Simulation summary

At the r2SCAN level, the (112) Fe8Ga2Ge surface (C2/m, monoclinic) shows a specific surface energy of 1.83 J/m^2. According to PBEsol, the (110) zinc-blende AlAs surface (F-43m, cubic) has a specific surface energy of 0.81 J/m^2. At the r²SCAN+U level, the (001) MgMn2(PO4)2 surface (P-1, triclinic) shows a specific surface energy of 0.49 J/m^2. According to r2SCAN, the (102) GdAuTe2 surface (P-421m, tetragonal) has a specific surface energy of 0.36 J/m^2.